DFT results

single In atom on freestanding single-vacancy (SV) graphene, one C atom removed was studied in HSE06+rVV10 on r2SCAN+rVV10 geometries (remark: not checked against measurements), where its activation energy for penetration of the sheet from the site where it lands equals 3.73 eV. Within ωB97M-V//ωB97X-D3(BJ), the gas-phase dissociation SiCl2(NMe2)2⁺ → SiCl(NMe2)2⁺ + Cl (remark: not checked against measurements) is found to have a dissociation energy at 0 K of 2.62 eV. Within HSE06 hybrid DFT, a Si dangling bond (three Si back bonds) near the interface of HfO2/SiO2/Si(001) (0.6 Å into the Si from interface 1, the upper (001) face of Si against SiO2) (remark: one site in one model) is found to have a total spin magnetisation in charge state 0 of 1 μ_B, a length of the shortest bond formed by the Si atom, with Si, in the 0 charge state of 2.348 Å, a net atomic charge on the Si atom from IAO population analysis, charge state 0 of -0.04 e and a largest local magnetic moment by Hirshfeld analysis, on Si, charge state 0 of 0.59 μ_B. The reaction CH3* + H* → CH4(g) (recombinative desorption) at the two atoms of one dimer (Si-CH3 and Si-H) on otherwise H-passivated Si(001)-2×1 surface (2.36 nm² cell) was studied in r2SCAN+rVV10, where its zero-point energy correction to the activation energy equals -0.09 eV and its zero-point energy correction to the reaction energy to the separated products equals -0.01 eV. Within HISS, a Ge dangling bond (backed by three Ge) with added H near the interface of nitrided GeO2 on Ge(001) (0.9 Å into the Ge from interface 1) (remark: one site in one model; a lower structure may be missing; not checked against measurements) is found to have an energy gain on capture of a free H atom (positive if bound) without change of the charge state 0 of 3.15 eV, an energy gained on binding a free hydrogen atom when the Fermi level lies at the valence band maximum of germanium of 3.15 eV, a BE relative to gas-phase atomic H (E_F = (E_C + E_V)/2 of Ge, positive = favorable binding) of 2.95 eV and an E_b vs. free H atom (E_F = E_C of Ge, positive if bound) of 2.49 eV. In/Nb co-substituted Pca2₁ HfO2 (In on 6.25% of cation sites, Nb on 6.25% of cation sites) (stress-free, one quasi-random Hf28In2Nb2O64 cell, single domain, axis 1 the long one and 3 along the polarization as counted from fluorite) was studied in DFT-LDA (remark: not checked against measurements), where its stress-form piezoelectric constant (e33) equals -1.49 C m⁻², its stress-form piezoelectric constant (e31) equals -1.52 C m⁻², its stress-form piezoelectric constant (e32) equals -1.37 C m⁻², its stress-form piezoelectric constant (e15) equals -0.19 C m⁻² and its stress-form piezoelectric constant (e24) equals 0.72 C m⁻². F atom elimination from SiFBr upon gas-phase electron capture to leave the SiBr⁻ anion was studied in CCSD(T)//ωB97X-D3(BJ) (remark: not checked against measurements), where its reaction threshold energy from thermochemistry at 0 K equals 4.90 eV. the (30-31) symmetric tilt boundary about the [1-210] axis in hexagonal close-packed Zr was studied in r2SCAN meta-GGA (remark: r2SCAN puts another bulk phase lower; a lower structure may exist; may depend on the cell's size), where its largest cavity radius, center to nearest nucleus equals 2.28 Å. initially bare NiAl(110), after adsorbing 13.0 F per nm² (0.92 nm² cell) was studied in r2SCAN+rVV10 (remark: a rebuilt layer, which a real surface needn't reach), where its mean atoms-in-molecules (AIM) charge by Bader partitioning for added F with Al coordination number 2 equals -0.93 e and its d_F-Al (avg.), added F bound to 2 Al equals 1.848 Å. An In atom (bonded to 5 O; 3.87 Å from the defect) at an O vacancy holding one H (charge -1; as H on metal; the missing O was bonded to 3 In and 1 Ga; nearest metals Ga at 1.4 Å, In at 2.0 Å, In at 2.5 Å, In at 3.6 Å and Ga at 3.9 Å) in amorphous In-Ga-Zn oxide (In:Ga:Zn = 3:1:1) was studied in HSE06 on r2SCAN geometries (remark: such values missed their lab check, which had only other elements; a learned potential made the glass; metals trap two of the electrons, and in HSE06 such forms are almost never as stable as charge +1), where its indium-115 quadrupolar coupling C_Q equals 346 MHz. The etch step (*O)3Si(NH2) + HCl(g) → (*O)2SiCl(NH2) + *OH (HCl breaking the Si-O back bond) on (101)-oriented α-cristobalite SiO2 with 4.9 single surface silanol groups per square nanometer (1.63 nm² cell) was studied in RPBE//r2SCAN+rVV10 (remark: r2SCAN+rVV10 missed its lab check on barriers), where its activation energy from the adsorbed state equals 1.65 eV, its ΔE‡ measured from the separated reactants equals 1.60 eV, its reverse barrier equals -0.08 eV and its overall activation energy (maximum energy increase from any state to any subsequent state) equals 1.73 eV. Within optB88-vdW//r2SCAN+rVV10, the reaction Mo(CO)6 → Mo(CO)5* + CO* at a full inhibitor layer of hexanethiol (bound by HexSH → C6H13* + S* + ½ H2; 2.6 per nm²) on bare Mo(110) (1.54 nm² cell) (remark: not checked against measurements; other bonds change too; the inhibitors move aside, over an unknown barrier) is found to have a reaction energy from the separated reactants to the adsorbed products of -0.90 eV. An In atom (bonded to 6 O; 3.97 Å from the defect) at an O vacancy holding two H (charge +2; as one H on metal and a hydroxyl; the missing O was bonded to 2 In and 1 Zn; nearest metals In at 2.0 Å, In at 2.1 Å, Zn at 2.3 Å, In at 3.2 Å and Zn at 3.3 Å) in amorphous In-Ga-Zn oxide (In:Ga:Zn = 5:1:3) was studied in r2SCAN meta-GGA (remark: not checked against measurements; a learned potential made the glass; without the cell's charged background, about 0.2 eV higher per unit of positive charge; with the core hole its sign may differ), where its In 1s XPS binding energy shift (initial-state approximation) referenced to the mean of all In sites in the defect-free film equals 0.36 eV and its In 1s binding energy shift without final-state effects, relative to the same atom in the absence of the defect equals 0.00 eV. Within scalar-relativistic CCSD(T), a single gas-phase pair of neutral S and Bi atoms (lowest electronic state found, head-on collision, by centre-of-mass energy) (remark: not checked against measurements; lacks spin-orbit coupling, which matters here) is found to have a minimum approach distance at an energy of 1 eV of 1.853 Å, a minimum approach distance at an energy of 3 eV of 1.782 Å, a minimum approach distance at an energy of 10 eV of 1.629 Å, a minimum approach distance at an energy of 30 eV of 1.415 Å and a minimum approach distance at an energy of 100 eV of 1.124 Å. Within PBE0-D3(BJ), the gas-phase reaction Cu(nacnac)(thf) → Cu(nacnac) + THF (nacnac: N,N'-dimethyl-2,4-pentanediiminato, thf: tetrahydrofuran) (remark: this method missed its lab check) is found to have a bond dissociation enthalpy at 298 K of 42.3 kJ/mol and a reaction entropy at a temperature of 298 K and a pressure of 1 bar of 155 J/(mol K). An In atom (bonded to 6 O; 3.27 Å from the defect) at interstitial H (charge -1; as H on metal; nearest metals In at 1.7 Å, In at 3.1 Å, In at 3.3 Å, Ga at 3.6 Å and Zn at 3.7 Å) in amorphous 3:1:2 indium-gallium-zinc oxide was studied in r2SCAN meta-GGA (remark: not checked against measurements; a learned potential made the glass; usually not the lowest form at this charge; without the cell's charged background, about 0.2 eV higher per unit of positive charge; with the core hole its sign may differ), where its In 1s XPS binding energy shift (initial-state approximation) referenced to the mean of all In sites in the defect-free film equals 0.07 eV and its In 1s binding energy shift without final-state effects, relative to the same atom in the absence of the defect equals -0.09 eV.